crystal & space group & case & method & remark & result \\
\hline
NaCuF$_{4}$ & P2$_{1}$, #4 & - & r²SCAN+rVV10 & - & magnetic moment 0.00 μB per atom \\
Ca3GdSbTe3 & Pm-3m & - & r²SCAN & the magnetic order is undecided & magnetic moment 0.88 μB per atom \\
Sr$_{3}$Cu$_{2}$AuAs$_{3}$ & Cmcm, #63 & - & HSE06 & - & calculated band gap 0.46 eV \\
TiCl3 & C2/m & double counting: following, kelvin: 600 & PBEsol+DMFT at 600 K, paramagnetic & - & paramagnet's gap by DMFT 0.6 eV; paramagnet's largest lasting local moment along one axis by DMFT 1.0 μB; largest instantaneous local moment along one axis by DMFT 1.40 μB \\
Sc6Mg2H11 & R3m & no spin & r²SCAN & - & volume 11.1 Å³ per atom \\
TiGeSi & Fdd2 & - & r²SCAN & - & shear modulus 106 GPa; Young's modulus 253 GPa \\
PtGa$_{2}$MoO$_{6}$ & Cmmm, #65 & - & r²SCAN & - & largest atomic moment 0.97 μB; magnetisation 0.00 T; size of the spin polarisation at Fermi level 0.0 %; lead of parallel spins over the best other order -125.7 meV per magnetic atom \\
VNi$_{8}$ & I4/mmm, #139 & - & r²SCAN+rVV10 & - & formation energy -0.09 eV per atom \\
Be7BP3 & I213 & - & r²SCAN & - & formation energy -0.17 eV per atom \\
SrPdCl$_{6}$ & C2/c, #15 & - & a learned potential, which relaxed it where DFT didn't & - & volume, as a learned potential alone relaxes it 24.37 Å³ per atom; formation energy, as a learned potential alone relaxes it -1.373 eV per atom; energy above rivals, as a learned potential alone relaxes it -19 meV per atom \\
YMnNi & Imma, #74 & double counting: fixed, kelvin: 600 & PBEsol+DMFT at 600 K with a fixed double counting, paramagnetic & - & paramagnet's gap by DMFT 0.0 eV; paramagnet's largest lasting local moment along one axis by DMFT 3.1 μB; largest instantaneous local moment along one axis by DMFT 3.39 μB \\
CsAs$_{4}$O$_{6}$Cl & R-3m, #166 & - & DD-r²SCANH with spin-orbit coupling & - & calculated band gap 6.14 eV \\
GdPt$_{5}$B$_{2}$ & Cmc2$_{1}$, #36 & - & r²SCAN & - & density 15.98 g/cm³; energy above competing phases 25 meV/atom; cohesive energy 6.30 eV/atom; states at Fermi level 0.26 per eV per atom \\
Cs2NaIrF6 & Fm-3m & - & r²SCAN & - & magnetic moment 0.00 μB per atom \\
CoNiB & Fmmm & - & r²SCAN & - & magnetic moment 0.00 μB per atom \\
NaBaN & P-1, #2 & - & r²SCAN+rVV10 & - & formation energy -0.42 eV per atom \\